Computed values

An Al atom (bonded to 2 C and Cl, and to 3 O of the surface) of intact adsorbed AlMe2Cl on clean (0001) face of Al₂O₃ in the alpha phase (adsorbed at an areal density of 0.73/nm²) was studied in HSE06 ΔSCF on r2SCAN+rVV10 geometries (remark: its lab check passed, but had no case like this; its calibration, in a metal, may not carry over), where its Al 2p3/2 XPS peak position on a binding-energy scale zeroed at the adsorbate-free surface's vacuum level and calibrated with one measured line equals 80.01 eV.